[HSE06 ΔSCF on r2SCAN+rVV10 geometries] a-InGaZnO4 (6.9 OH/nm²), O atom (in HMoO3; bonded to H and Mo; accepting an H bond from O, donating an H bond to O) of the adsorbed product of the step O-MoO2Cl* + H2O → O-MoO2(OH)* + HCl (earlier: MoO2Cl2 binds at O-H and loses Cl as HCl), coverage 0.86 per nm² (remark: not checked against measurements; one small patch, and a learned potential made the glass; the surface is metastable, as it has a lower form; the product may have lower forms): O 1s binding energy shift relative to O bonded to Mo in gas-phase MoO2Cl2 = -1.90 eV
[PBEsol ΔSCF on r2SCAN geometries] monoclinic hafnia [No. 14], N_O-H_i associate, charge 0, on the O site with 3 Hf at 2.04 to 2.14 Å, atom: O with 4 Hf at 2.12 to 2.28 Å and 1 N at 2.58 Å, 2.6 Å from the defect (remark: such values missed their lab check): O 1s XPS chemical shift vs. the equivalent site in the defect-free crystal = -0.15 eV, O 1s core-level binding energy shift relative to the average over O sites in the perfect crystal = 0.09 eV